{"compound": "rutile SnO₂", "system": "aluminum-on-tin substitution, neutral, 1 unpaired electron", "method": "r2SCAN", "remark": "sensitive to a small gap between the defect's levels", "on-site force constant of Al (softest direction) [eV/Å²]": 7.8, "on-site force constant of Al (intermediate direction) [eV/Å²]": 10.0, "on-site force constant of Al (stiffest direction) [eV/Å²]": 14.6}